Relaxed structures from a DFT study of a Si vacancy near the interface of Si4O5N2 on Si(001)

They can include metastable forms and reference structures, such as a clean host or a free molecule. Learned potentials proposed many of the starting structures, and made any amorphous part.

A periodic cell (H6N22O54Si153), relaxed in r2SCAN:
235
Lattice="11.5491 0 0 0 11.5491 0 -0.5436 -0.5228 28.8671" pbc="T T T"
O 10.93 7.278 0.166
O 0.418 11.322 0.312
O 3.323 11.295 0.34
Si 10.324 11.393 0.517
Si 9.327 3.817 0.597
O 5.165 6.003 0.604
Si 4.966 11.232 0.64
Si 2.208 3.539 0.666
Si 4.593 7.516 0.663
Si 5.202 3.261 0.84
Si 9.491 7.429 1.016
Si 2.294 7.565 1.029
Si 1.866 11.324 1.137
O 5.583 8.051 1.843
Si 9.599 1.749 1.851
Si 5.49 5.214 2.049
Si 1.817 5.504 2.04
Si 9.582 9.556 1.987
Si 5.502 1.434 2.153
Si 1.862 1.8 2.248
Si 9.411 5.5 2.25
Si 5.559 9.64 2.299
Si 1.843 9.397 2.397
Si 7.602 1.683 3.286
Si 7.413 5.577 3.429
Si 7.64 9.624 3.408
Si 11.402 1.794 3.462
Si 3.672 5.536 3.525
Si 11.438 5.532 3.456
Si 11.371 9.421 3.543
Si 3.714 1.687 3.657
Si 3.715 9.534 3.757
Si 7.513 3.619 4.744
Si 7.525 7.584 4.722
Si 3.711 3.657 4.929
Si 11.394 3.663 4.873
Si 3.729 7.485 4.9
Si 11.402 7.475 4.851
Si 7.61 11.443 4.85
Si 11.45 11.374 4.866
Si 3.674 11.406 5.086
Si 9.44 7.515 6.149
Si 1.757 3.616 6.247
Si 5.655 3.641 6.225
Si 9.428 3.681 6.172
Si 1.786 7.496 6.242
Si 5.67 7.535 6.21
Si 9.522 11.426 6.206
Si 5.679 11.381 6.266
Si 1.772 11.296 6.392
Si 9.419 5.614 7.546
Si 9.536 9.468 7.51
Si 1.742 1.72 7.636
Si 5.636 1.741 7.609
Si 9.47 1.779 7.581
Si 1.735 5.57 7.583
Si 5.651 5.602 7.563
Si 5.678 9.435 7.621
Si 1.917 9.311 7.767
Si 3.689 1.682 8.933
Si 3.681 5.513 8.869
Si 11.345 5.611 8.932
Si -0.118 9.46 8.931
Si 7.635 9.507 8.897
Si 7.548 1.767 8.951
Si 11.374 1.761 8.972
Si 7.531 5.643 8.953
Si 3.936 9.232 9.243
Si -0.157 -0.174 10.327
Si 7.54 -0.146 10.323
Si 3.663 3.624 10.26
Si -0.192 3.685 10.301
Si 7.504 3.698 10.275
Si 7.481 7.617 10.259
Si 11.331 7.568 10.279
Si 3.702 11.326 10.327
Si 5.354 7.897 11.296
Si 1.75 3.653 11.638
Si 9.414 3.661 11.618
Si 5.567 3.757 11.614
Si 9.405 7.621 11.629
Si 1.779 -0.173 11.696
Si 5.587 -0.07 11.686
Si 9.462 -0.137 11.687
Si 1.634 7.546 11.707
Si 5.376 5.88 12.647
Si 9.409 5.637 12.838
Si 5.555 1.846 13.025
Si 1.696 5.585 12.964
Si 5.579 9.565 13.048
Si 1.732 1.759 13.063
Si 9.425 1.783 13.057
Si 1.786 9.464 13.078
Si 9.426 9.511 13.07
Si 7.375 5.879 13.926
Si 11.267 5.457 14.248
Si 3.653 5.727 14.266
Si -0.204 1.726 14.44
Si 3.659 1.846 14.434
Si 7.463 1.79 14.386
Si -0.18 9.438 14.398
Si 3.7 9.486 14.505
Si 7.518 9.654 14.484
Si 7.259 3.959 15.223
Si -0.155 7.384 15.519
Si 7.485 7.581 15.557
Si 3.585 3.856 15.715
Si -0.213 -0.215 15.812
Si 3.715 -0.078 15.801
Si 11.243 3.635 15.825
Si 3.707 7.508 15.858
Si 7.591 0.023 16.036
Si 9.016 3.915 16.693
Si 5.584 4.49 16.788
Si 9.449 7.113 16.755
Si 5.752 6.836 16.941
Si 1.657 6.908 16.916
Si 1.727 0.194 17.014
H 1.711 1.693 17.026
Si 1.671 4.401 17.049
Si 5.555 -0.021 17.297
N 9.255 5.461 17.398
Si 9.649 -0.007 17.476
O 8.246 2.79 17.692
O 1.346 7.873 18.219
O 5.351 10.135 18.206
O 6.013 3.98 18.328
N 5.617 1.372 18.405
N 9.735 7.665 18.396
O 10.199 1.152 18.539
O 1.972 3.728 18.528
O 6.27 7.005 18.497
O 9.437 10.267 18.461
Si 6.873 2.62 18.568
Si 9.678 6.035 18.932
Si 1.827 -0.034 19.35
O 11.114 5.479 19.442
Si 9.359 8.962 19.415
O 3.399 8.688 19.549
Si 4.413 9.961 19.547
N 3.543 -0.082 19.607
Si 1.79 8.397 19.676
Si 4.519 1.346 19.777
N 1.027 1.508 19.935
Si 7.119 7.078 19.881
Si 10.85 1.344 20.034
Si 1.906 3.059 20.012
N 7.778 8.68 20.02
N 1.169 10.011 20.047
O 7.412 2.317 20.057
N 8.471 5.942 20.117
N 3.464 2.545 20.564
O 1.343 7.123 20.668
O 7.546 -0.292 20.807
Si 0.43 5.724 20.802
O 10.354 9.046 20.751
O 5.391 9.726 20.814
O 10.595 0.015 20.912
O 10.144 2.525 20.902
H 6.124 6.84 20.928
O 1.307 4.316 20.95
Si 6.995 9.758 21.077
Si 7.042 1.205 21.205
Si -0.117 10.21 21.177
N 5.362 1.19 21.319
Si 9.007 5.665 21.723
N 10.743 5.884 22.023
H 2.898 0.537 22.08
Si 3.876 1.628 22.066
O 8.617 4.177 22.224
Si 9.244 2.692 22.266
O 7.98 1.679 22.433
O 8.098 6.715 22.555
O 7.295 9.283 22.612
O 0.53 10.373 22.668
Si 7.227 7.827 23.326
O 5.644 7.422 23.38
O 3.96 2.044 23.643
O 10.153 2.453 23.573
H 1.245 4.715 23.737
Si 10.961 6.164 23.716
O 10.805 7.748 24.075
Si 1.01 10.892 24.158
H 7.073 4.389 24.341
N 0.859 5.456 24.308
O 3.236 8.088 24.345
O 2.518 -0.064 24.364
O 9.646 5.539 24.456
O 0.054 0.559 24.616
Si 4.714 7.507 24.702
Si 3.591 1.038 24.913
Si 10.487 1.671 24.946
N 7.84 7.753 24.928
N 0.886 9.487 25.126
N 7.116 4.952 25.179
Si 8.389 6.089 25.323
Si 10.914 8.755 25.35
O 4.92 0.264 25.427
O 4.608 6.023 25.392
O 9.798 9.915 25.445
Si 2.202 8.499 25.548
O 9.217 0.921 25.62
N 5.384 8.615 25.835
O 11.016 2.782 25.983
Si 1.354 5.54 25.965
N 7.281 10.55 26.039
O 3.043 1.951 26.133
Si 7.066 8.829 26.05
Si 5.743 5.14 26.183
O 1.811 7.071 26.213
Si 8.909 11.014 26.261
O 2.485 4.464 26.401
Si 5.936 -0.086 26.663
O 10.893 7.91 26.725
O 2.962 9.37 26.666
N 5.111 3.668 26.813
N 8.88 6.155 26.948
Si 3.414 3.281 27.022
N 0.012 5.247 27.012
Si 4.457 9.094 27.186
O 6.497 1.292 27.31
Si -0.386 3.607 27.358
O 6.307 6.025 27.435
Si 10.47 6.505 27.428
O 7.463 8.375 27.567
Si 6.09 2.742 27.949
N 5.107 10.531 27.892
O 9.24 11.001 27.854
Si 7.64 6.789 27.961
O 0.729 2.823 28.215
O 4.382 7.877 28.231
O 9.894 3.578 28.328
O 7.444 3.416 28.525
H 1.229 7.285 28.541
N 3.2 2.968 28.738

A periodic cell (H6N22O54Si153, charge -4), relaxed in r2SCAN:
235
Lattice="11.5491 0 0 0 11.5491 0 -0.5436 -0.5228 28.8671" pbc="T T T"
O 10.913 7.291 0.161
O 0.422 11.326 0.28
O 3.31 11.298 0.322
Si 10.327 11.41 0.525
Si 9.297 3.82 0.575
O 5.155 6.015 0.6
Si 2.201 3.551 0.689
Si 4.576 7.525 0.67
Si 4.95 11.245 0.664
Si 5.194 3.273 0.855
Si 9.48 7.442 1.04
Si 2.282 7.576 1.056
Si 1.856 11.336 1.14
Si 9.574 1.779 1.806
O 5.601 8.079 1.802
Si 9.569 9.577 1.999
Si 5.477 5.227 2.062
Si 1.8 5.507 2.057
Si 5.492 1.446 2.161
Si 9.389 5.49 2.241
Si 1.844 1.811 2.254
Si 5.554 9.653 2.317
Si 1.829 9.418 2.416
Si 7.607 1.699 3.269
Si 11.355 1.83 3.428
Si 7.402 5.583 3.446
Si 7.63 9.636 3.432
Si 3.661 5.543 3.54
Si 11.409 5.541 3.461
Si 11.353 9.44 3.562
Si 3.698 1.693 3.673
Si 3.709 9.537 3.775
Si 7.498 3.616 4.759
Si 7.5 7.588 4.752
Si 11.4 11.433 4.836
Si 7.585 -0.08 4.858
Si 11.394 3.673 4.886
Si 3.711 7.49 4.929
Si 11.383 7.48 4.865
Si 3.707 3.662 4.952
Si 3.656 11.413 5.104
Si 9.421 3.69 6.188
Si 5.65 7.531 6.249
Si 9.423 7.517 6.172
Si 9.495 11.418 6.22
Si 1.756 3.668 6.286
Si 5.656 3.661 6.252
Si 1.755 7.511 6.259
Si 1.691 11.34 6.333
Si 5.668 11.364 6.29
Si 1.749 1.735 7.629
Si 5.61 1.739 7.617
Si 9.46 1.778 7.594
Si 5.588 5.595 7.611
Si 9.427 5.617 7.582
Si 9.485 9.461 7.553
Si 1.824 5.603 7.651
Si 1.872 9.404 7.675
Si 5.563 9.437 7.654
Si -0.163 5.645 8.944
Si -0.127 9.434 8.922
Si 7.551 9.457 8.916
Si 3.679 1.685 8.98
Si -0.169 1.76 8.974
Si 7.531 1.754 8.959
Si 7.514 5.654 8.962
Si 3.715 5.837 9.075
Si 3.758 9.066 9.201
Si 3.671 3.705 10.191
Si 3.68 11.238 10.249
Si 7.517 -0.18 10.321
Si -0.163 3.694 10.296
Si 7.502 3.693 10.278
Si -0.094 7.572 10.348
Si 7.439 7.593 10.337
Si -0.151 11.357 10.317
Si 5.232 7.79 11.307
Si 2.009 7.555 11.487
Si 1.792 3.68 11.63
Si 5.552 3.726 11.608
Si 9.431 3.651 11.607
Si 9.453 7.604 11.586
Si 1.799 -0.207 11.682
Si 5.55 -0.167 11.665
Si 9.459 -0.165 11.671
Si 5.442 5.837 12.682
Si 9.451 5.63 12.829
Si 1.726 5.667 12.894
Si 1.746 1.75 13.025
Si 5.559 1.778 12.985
Si 9.436 1.76 13.04
Si 1.801 9.383 13.018
Si 5.613 9.457 13.03
Si 9.437 9.48 13.063
Si 7.421 5.814 13.932
Si -0.221 5.442 14.214
Si 3.669 5.693 14.245
Si -0.185 1.71 14.42
Si 7.467 1.744 14.368
Si 3.67 1.82 14.412
Si -0.141 9.427 14.36
Si 3.715 9.465 14.466
Si 7.521 9.637 14.479
Si 7.296 3.904 15.23
Si -0.134 7.373 15.495
Si 7.51 7.554 15.54
Si 3.599 3.829 15.704
Si -0.213 -0.237 15.797
Si 3.731 -0.108 15.783
Si -0.286 3.621 15.803
Si 3.724 7.49 15.828
Si 7.624 -0.015 16.036
Si 9.05 3.884 16.694
Si 9.472 7.096 16.727
Si 5.601 4.462 16.77
Si 5.765 6.811 16.909
Si 1.681 6.888 16.886
Si 1.737 0.185 16.989
Si 1.688 4.382 17.024
H 1.728 1.682 17.058
Si 5.577 -0.035 17.274
N 9.273 5.443 17.397
Si 9.659 -0.002 17.463
O 8.284 2.793 17.752
O 1.369 7.836 18.224
O 5.362 10.131 18.222
O 6.017 3.967 18.338
N 5.64 1.352 18.422
N 9.75 7.653 18.394
O 1.972 3.736 18.541
O 6.274 6.99 18.489
O 9.473 10.276 18.486
O 10.217 1.143 18.563
Si 6.887 2.617 18.571
Si 9.687 6.026 18.915
Si 1.833 -0.041 19.319
Si 9.378 8.955 19.398
O 11.113 5.463 19.459
Si 4.419 9.957 19.545
N 3.546 -0.09 19.626
O 3.407 8.682 19.579
Si 1.796 8.384 19.665
Si 4.531 1.333 19.77
Si 7.128 7.076 19.853
Si 10.865 1.336 20.04
N 1.04 1.503 19.953
Si 1.913 3.055 20.006
N 7.792 8.678 20.011
N 1.174 10 20.039
O 7.403 2.327 20.084
N 8.479 5.941 20.113
N 3.474 2.54 20.567
O 1.345 7.118 20.683
O 7.555 -0.294 20.82
Si 0.435 5.717 20.803
O 10.358 9.039 20.758
O 5.4 9.72 20.819
O 10.613 0.016 20.941
O 10.155 2.516 20.919
H 6.148 6.848 20.92
O 1.316 4.311 20.969
Si 7.006 9.751 21.062
Si 7.04 1.202 21.209
Si -0.106 10.2 21.165
N 5.362 1.174 21.334
Si 9.006 5.662 21.712
N 10.741 5.878 22.027
H 2.891 0.532 22.084
Si 3.872 1.618 22.057
O 8.617 4.175 22.224
Si 9.242 2.688 22.265
O 7.979 1.674 22.444
O 8.095 6.702 22.563
O 7.304 9.276 22.603
O 0.545 10.356 22.664
Si 7.224 7.824 23.319
O 5.636 7.43 23.376
O 3.949 2.044 23.637
O 10.142 2.462 23.583
H 1.254 4.745 23.723
Si 10.949 6.167 23.714
O 10.795 7.754 24.064
Si 1.005 10.889 24.149
H 7.071 4.394 24.337
N 0.851 5.465 24.307
O 3.227 8.091 24.338
O 2.51 -0.06 24.367
O 9.64 5.546 24.465
O 0.045 0.558 24.597
Si 4.708 7.515 24.702
Si 3.584 1.045 24.914
Si 10.485 1.674 24.949
N 7.828 7.759 24.923
N 0.876 9.488 25.122
N 7.105 4.961 25.172
Si 8.378 6.097 25.329
Si 10.902 8.758 25.343
O 4.91 0.265 25.422
O 4.601 6.027 25.378
O 9.787 9.919 25.426
Si 2.195 8.505 25.546
O 9.215 0.92 25.615
N 5.372 8.623 25.832
O 11.028 2.778 25.981
Si 1.342 5.545 25.968
Si 7.053 8.835 26.049
N 7.27 10.557 26.031
O 3.03 1.961 26.124
Si 5.732 5.143 26.184
O 1.807 7.076 26.206
Si 8.902 11.012 26.264
O 2.475 4.468 26.385
O 2.958 9.389 26.646
Si 5.922 -0.084 26.672
O 10.884 7.909 26.711
N 5.094 3.674 26.799
N 8.867 6.168 26.947
Si 3.4 3.288 27.033
N -0.003 5.253 27.001
Si 4.444 9.1 27.195
O 6.477 1.304 27.294
Si -0.391 3.61 27.364
O 6.299 6.045 27.416
Si 10.457 6.51 27.434
O 7.453 8.381 27.559
O 9.245 10.987 27.841
N 5.096 10.533 27.891
Si 6.072 2.754 27.955
Si 7.632 6.797 27.979
O 0.734 2.843 28.21
O 4.343 7.861 28.203
O 9.871 3.589 28.294
O 7.438 3.455 28.45
H 1.228 7.288 28.559
N 3.192 2.98 28.733

A periodic cell (H6N22O54Si153, charge -3, net moment 1 μB), relaxed in r2SCAN:
235
Lattice="11.5491 0 0 0 11.5491 0 -0.5436 -0.5228 28.8671" pbc="T T T"
O 10.927 7.283 0.16
O 0.44 11.326 0.286
O 3.326 11.294 0.333
Si 10.347 11.396 0.524
Si 9.321 3.82 0.593
O 5.157 6.007 0.601
Si 2.205 3.547 0.682
Si 4.583 7.519 0.669
Si 4.967 11.237 0.666
Si 5.202 3.273 0.855
Si 9.494 7.433 1.035
Si 2.289 7.568 1.052
Si 1.872 11.33 1.146
Si 9.598 1.764 1.828
O 5.603 8.067 1.809
Si 9.591 9.562 1.999
Si 5.484 5.227 2.064
Si 1.814 5.504 2.063
Si 5.504 1.446 2.159
Si 1.859 1.809 2.254
Si 9.405 5.496 2.257
Si 5.564 9.641 2.319
Si 1.841 9.407 2.414
Si 7.615 1.712 3.275
Si 7.41 5.587 3.444
Si 7.648 9.627 3.416
Si 11.383 1.854 3.453
Si 11.429 5.536 3.479
Si 3.671 5.537 3.552
Si 11.375 9.403 3.573
Si 3.714 1.721 3.667
Si 3.714 9.519 3.777
Si 7.509 7.594 4.741
Si 7.587 -0.079 4.83
Si 7.503 3.627 4.761
Si 11.375 11.423 4.799
Si 11.441 3.694 4.933
Si 11.442 7.448 4.913
Si 3.725 7.477 4.947
Si 3.723 3.671 4.98
Si 3.651 11.422 5.062
Si 9.434 3.7 6.176
Si 5.674 7.469 6.249
Si 9.436 7.501 6.153
Si 5.661 11.413 6.245
Si 9.481 11.43 6.205
Si 5.678 3.728 6.271
Si 1.673 11.396 6.267
Si 1.801 3.743 6.364
Si 1.821 7.383 6.361
Si 1.733 9.434 7.548
Si 9.445 9.459 7.518
Si 1.734 1.753 7.606
Si 5.601 1.776 7.589
Si 9.45 1.786 7.578
Si 9.454 5.615 7.577
Si 5.595 9.449 7.553
Si 5.472 5.608 7.689
Si 2.093 5.542 7.971
Si 3.662 1.793 8.945
Si 7.515 1.764 8.935
Si -0.111 5.615 8.909
Si 7.497 5.625 8.877
Si 3.645 9.456 8.917
Si 7.523 9.472 8.902
Si 11.364 9.461 8.903
Si 11.366 1.778 8.956
Si 3.531 3.914 9.953
Si 3.596 7.386 10.026
Si 3.65 -0.161 10.248
Si 7.461 3.707 10.246
Si -0.183 -0.171 10.298
Si 7.505 -0.164 10.3
Si 11.338 3.7 10.296
Si -0.181 7.561 10.274
Si 7.484 7.553 10.257
Si 5.429 3.746 11.452
Si 5.454 7.653 11.48
Si 5.539 -0.151 11.639
Si 9.38 3.641 11.589
Si 1.788 3.659 11.552
Si 1.794 7.571 11.582
Si 9.428 7.603 11.596
Si 1.76 -0.172 11.668
Si 9.438 -0.159 11.662
Si 9.449 5.612 12.817
Si 5.491 5.71 12.758
Si 5.51 1.822 12.915
Si 1.735 5.59 12.892
Si 1.72 1.776 13.012
Si 9.405 1.763 13.032
Si 1.782 9.447 13.043
Si 5.591 9.496 13.041
Si 9.423 9.487 13.054
Si 7.462 5.774 13.985
Si -0.225 5.444 14.204
Si 7.42 1.738 14.326
Si 3.67 5.674 14.255
Si -0.209 1.712 14.406
Si 3.652 1.82 14.385
Si -0.17 9.429 14.373
Si 3.7 9.461 14.48
Si 7.515 9.626 14.474
Si 7.303 3.866 15.253
Si -0.145 7.366 15.496
Si 7.502 7.547 15.55
Si 3.594 3.811 15.707
Si -0.22 -0.229 15.793
Si 3.724 -0.096 15.775
Si -0.283 3.619 15.798
Si 3.717 7.474 15.831
Si 7.598 -0.01 16.017
Si 9.049 3.866 16.71
Si 9.464 7.087 16.738
Si 5.6 4.446 16.774
Si 5.76 6.797 16.918
Si 1.672 6.878 16.888
Si 1.732 0.179 16.987
H 1.72 1.677 17.043
Si 1.688 4.37 17.028
Si 5.566 -0.041 17.275
N 9.263 5.432 17.396
Si 9.65 -0.025 17.46
O 8.292 2.774 17.768
O 1.362 7.833 18.214
O 5.35 10.118 18.205
O 6.019 3.953 18.336
N 5.638 1.34 18.421
N 9.751 7.639 18.396
O 10.215 1.121 18.547
O 1.968 3.721 18.537
O 6.268 6.976 18.492
O 9.456 10.253 18.471
Si 6.887 2.603 18.58
Si 9.682 6.011 18.92
Si 1.829 -0.053 19.321
Si 9.373 8.94 19.403
O 11.11 5.446 19.453
Si 4.415 9.943 19.538
N 3.543 -0.103 19.617
O 3.402 8.669 19.565
Si 1.792 8.373 19.662
Si 4.528 1.319 19.774
N 1.034 1.49 19.942
Si 7.123 7.061 19.861
Si 10.857 1.322 20.032
Si 1.91 3.041 20.006
N 7.787 8.662 20.011
N 1.17 9.989 20.034
O 7.393 2.317 20.092
N 8.475 5.926 20.115
N 3.471 2.526 20.564
O 1.342 7.104 20.67
O 7.55 -0.306 20.815
Si 0.431 5.703 20.8
O 10.357 9.028 20.756
O 5.398 9.706 20.808
O 10.605 0 20.928
O 10.145 2.501 20.906
H 6.14 6.831 20.923
O 1.313 4.297 20.963
Si 7.002 9.738 21.062
Si 7.036 1.187 21.217
Si -0.108 10.191 21.167
N 5.356 1.157 21.335
Si 9.006 5.649 21.717
N 10.742 5.867 22.025
H 2.882 0.525 22.084
Si 3.869 1.608 22.061
O 8.619 4.16 22.223
Si 9.242 2.673 22.264
O 7.98 1.659 22.446
O 8.096 6.694 22.559
O 7.301 9.266 22.601
O 0.546 10.356 22.661
Si 7.228 7.814 23.323
O 5.642 7.418 23.379
O 3.954 2.034 23.639
O 10.152 2.446 23.574
H 1.259 4.732 23.725
Si 10.956 6.158 23.714
O 10.801 7.746 24.061
Si 1.012 10.883 24.151
H 7.076 4.385 24.341
N 0.858 5.457 24.306
O 3.236 8.082 24.341
O 2.519 -0.07 24.368
O 9.645 5.537 24.46
O 0.055 0.552 24.603
Si 4.716 7.505 24.706
Si 3.592 1.035 24.919
Si 10.489 1.665 24.947
N 7.836 7.75 24.924
N 0.884 9.479 25.119
N 7.113 4.952 25.176
Si 8.386 6.087 25.33
Si 10.91 8.749 25.34
O 4.921 0.26 25.427
O 4.61 6.019 25.386
O 9.796 9.911 25.428
Si 2.203 8.497 25.547
O 9.22 0.911 25.612
N 5.381 8.616 25.835
O 11.021 2.774 25.98
Si 1.353 5.538 25.966
N 7.281 10.549 26.038
O 3.041 1.952 26.13
Si 7.062 8.826 26.052
Si 5.741 5.136 26.188
O 1.815 7.068 26.208
Si 8.912 11.005 26.265
O 2.486 4.46 26.386
O 2.965 9.381 26.649
Si 5.933 -0.09 26.675
O 10.892 7.901 26.709
N 5.107 3.665 26.806
N 8.877 6.157 26.948
Si 3.411 3.281 27.034
N 0.008 5.245 27
Si 4.453 9.094 27.195
O 6.489 1.295 27.305
Si -0.384 3.604 27.362
O 6.31 6.031 27.425
Si 10.468 6.503 27.432
O 7.464 8.371 27.562
O 9.26 10.986 27.844
N 5.106 10.526 27.894
Si 6.085 2.745 27.963
Si 7.643 6.787 27.978
O 0.74 2.831 28.207
O 4.355 7.858 28.208
O 9.888 3.587 28.31
O 7.45 3.429 28.489
H 1.234 7.277 28.556
N 3.198 2.976 28.737

A periodic cell (H6N22O54Si153, charge -2), relaxed in r2SCAN:
235
Lattice="11.5491 0 0 0 11.5491 0 -0.5436 -0.5228 28.8671" pbc="T T T"
O 10.95 7.282 0.159
O 0.463 11.338 0.297
O 3.348 11.303 0.347
Si 10.373 11.403 0.54
Si 9.344 3.826 0.591
O 5.176 6.013 0.607
Si 2.219 3.554 0.681
Si 4.603 7.526 0.672
Si 4.99 11.245 0.666
Si 5.211 3.279 0.852
Si 9.52 7.434 1.034
Si 2.309 7.572 1.05
Si 1.894 11.339 1.154
Si 9.637 1.785 1.849
O 5.616 8.069 1.823
Si 9.633 9.554 2.016
Si 5.505 5.23 2.064
Si 1.839 5.511 2.068
Si 5.527 1.457 2.162
Si 1.884 1.82 2.258
Si 9.446 5.5 2.261
Si 5.59 9.647 2.318
Si 1.867 9.41 2.413
Si 7.643 1.718 3.273
Si 7.442 5.589 3.434
Si 7.679 9.633 3.41
Si 11.426 1.885 3.481
Si 11.467 5.544 3.498
Si 3.694 5.545 3.555
Si 11.418 9.398 3.596
Si 3.736 1.733 3.667
Si 3.737 9.53 3.774
Si 7.56 7.598 4.725
Si 7.605 -0.074 4.825
Si 7.557 3.632 4.752
Si 11.384 11.434 4.793
Si 3.754 7.489 4.944
Si -0.033 3.731 4.987
Si 3.753 3.68 4.985
Si -0.049 7.438 4.955
Si 3.663 11.433 5.056
Si 5.723 3.715 6.242
Si 9.482 3.706 6.182
Si 5.719 7.487 6.213
Si 9.474 7.501 6.158
Si 1.676 11.421 6.246
Si 5.673 11.417 6.232
Si 9.493 11.433 6.202
Si 1.899 7.387 6.422
Si 1.896 3.797 6.455
Si 1.719 9.468 7.528
Si 5.608 9.452 7.535
Si 9.449 9.463 7.513
Si 1.731 1.759 7.601
Si 5.617 1.776 7.579
Si 9.461 1.788 7.575
Si 5.54 5.612 7.62
Si 9.523 5.616 7.58
Si 2.292 5.599 8.215
Si 3.661 1.748 8.918
Si 7.521 1.758 8.928
Si 7.537 5.621 8.861
Si 3.632 9.491 8.872
Si 7.521 9.473 8.893
Si 11.358 9.467 8.902
Si 11.366 1.779 8.959
Si -0.042 5.622 8.959
Si 3.439 3.83 9.965
Si 3.444 7.435 9.98
Si 7.443 3.706 10.227
Si 7.457 7.544 10.232
Si 3.64 -0.173 10.263
Si 7.499 -0.167 10.293
Si 11.352 -0.17 10.298
Si 11.303 3.693 10.309
Si 11.313 7.574 10.286
Si 5.4 3.76 11.416
Si 5.398 7.588 11.409
Si 5.531 -0.161 11.63
Si 1.725 3.636 11.587
Si 9.344 3.638 11.592
Si 1.711 7.571 11.609
Si 9.377 7.603 11.601
Si 1.739 -0.179 11.669
Si 9.422 -0.162 11.662
Si 9.418 5.61 12.814
Si 5.453 5.695 12.751
Si 5.468 1.82 12.891
Si 1.703 5.582 12.904
Si 1.693 1.753 13.032
Si 9.377 1.759 13.029
Si 5.531 9.463 12.995
Si 9.39 9.484 13.05
Si 1.754 9.452 13.056
Si 7.429 5.773 13.976
Si -0.26 5.438 14.207
Si 7.384 1.749 14.307
Si 3.641 5.668 14.257
Si -0.242 1.706 14.41
Si 3.63 1.813 14.387
Si -0.207 9.419 14.375
Si 7.469 9.599 14.445
Si 3.673 9.449 14.479
Si 7.273 3.869 15.249
Si -0.171 7.358 15.499
Si 7.473 7.536 15.549
Si 3.571 3.806 15.707
Si -0.235 -0.235 15.79
Si 3.706 -0.106 15.769
Si 11.24 3.613 15.799
Si 3.696 7.466 15.833
Si 7.551 -0.019 15.986
Si 9.023 3.862 16.705
Si 9.438 7.079 16.74
Si 5.576 4.442 16.776
Si 5.738 6.792 16.927
Si 1.648 6.873 16.889
Si 1.716 0.169 16.984
H 1.704 1.667 17.023
Si 1.664 4.364 17.028
Si 5.54 -0.049 17.274
N 9.24 5.424 17.396
Si 9.629 -0.037 17.451
O 8.263 2.755 17.742
O 1.344 7.834 18.207
O 5.333 10.109 18.197
O 6.001 3.945 18.33
N 5.617 1.333 18.41
N 9.729 7.632 18.391
O 9.421 10.239 18.45
O 10.188 1.109 18.536
O 1.95 3.709 18.527
O 6.255 6.969 18.493
Si 6.867 2.591 18.573
Si 9.665 6.004 18.922
Si 1.815 -0.061 19.321
O 11.097 5.444 19.446
Si 9.353 8.934 19.4
Si 4.401 9.936 19.536
N 3.528 -0.11 19.607
O 3.39 8.661 19.554
Si 1.779 8.367 19.658
Si 4.51 1.313 19.771
N 1.014 1.481 19.928
Si 7.109 7.053 19.869
Si 10.837 1.313 20.024
Si 1.893 3.032 20.001
N 7.771 8.656 20.01
N 1.157 9.983 20.028
O 7.381 2.308 20.079
N 8.462 5.92 20.118
N 3.454 2.519 20.556
O 1.333 7.097 20.66
O 10.345 9.024 20.744
O 7.536 -0.31 20.805
Si 0.42 5.698 20.796
O 5.384 9.702 20.804
O 10.589 -0.01 20.916
O 10.128 2.492 20.899
H 6.123 6.823 20.927
O 1.297 4.289 20.952
Si 6.989 9.736 21.063
Si 7.025 1.183 21.212
Si -0.119 10.185 21.165
N 5.344 1.155 21.325
Si 9.001 5.648 21.721
N 10.738 5.868 22.023
H 2.87 0.527 22.082
Si 3.859 1.608 22.059
O 8.616 4.158 22.225
Si 9.233 2.668 22.264
O 7.966 1.657 22.439
O 8.096 6.699 22.559
O 7.296 9.269 22.601
O 0.543 10.356 22.654
Si 7.232 7.819 23.328
O 5.648 7.419 23.385
O 3.956 2.032 23.635
O 10.143 2.436 23.573
H 1.246 4.719 23.729
Si 10.96 6.164 23.712
O 10.805 7.751 24.062
Si 1.02 10.882 24.145
H 7.081 4.392 24.348
N 0.865 5.463 24.3
O 3.248 8.092 24.346
O 2.527 -0.071 24.367
O 9.65 5.54 24.459
O 0.062 0.551 24.592
Si 4.725 7.513 24.713
Si 3.601 1.034 24.918
Si 10.501 1.665 24.947
N 7.846 7.758 24.927
N 0.895 9.481 25.116
N 7.121 4.96 25.182
Si 8.396 6.094 25.331
Si 10.921 8.752 25.343
O 4.934 0.265 25.427
O 4.618 6.03 25.401
O 9.809 9.916 25.448
Si 2.213 8.502 25.55
O 9.242 0.917 25.64
N 5.394 8.626 25.84
O 11.051 2.778 25.967
Si 1.364 5.54 25.96
N 7.296 10.556 26.049
O 3.055 1.953 26.131
Si 7.075 8.834 26.058
Si 5.752 5.145 26.195
O 1.826 7.07 26.206
Si 8.928 11.01 26.285
O 2.495 4.46 26.382
Si 5.947 -0.08 26.675
O 10.909 7.903 26.711
O 2.972 9.382 26.659
N 5.119 3.673 26.812
N 8.891 6.162 26.95
Si 3.423 3.285 27.03
N 0.021 5.246 26.999
Si 4.464 9.104 27.197
O 6.504 1.305 27.308
Si -0.371 3.605 27.352
O 6.324 6.035 27.436
Si 10.484 6.504 27.429
O 7.479 8.377 27.568
N 5.119 10.537 27.897
O 9.267 10.988 27.87
Si 6.097 2.753 27.965
Si 7.658 6.793 27.98
O 0.743 2.836 28.217
O 4.377 7.874 28.22
O 9.889 3.576 28.286
O 7.453 3.436 28.519
H 1.251 7.28 28.555
N 3.209 2.983 28.737
